TASK predicts that interstitial H near the interface of GeO2 on Ge(001) (2.4 Å into the amorphous GeO2 from interface 1, bonded to 1 O at charge +1, bonded to 1 O at charge -1) (remark: one site in one model; shallow levels aren't counted; the H stays a proton, with its electrons on the stack's own atoms) has a stable charge across the gap of Ge of -1 e.